Computed values

When Dy2O3 (space group Ia-3) is calculated with r2SCAN, the area % of the strongest Raman peak is 67.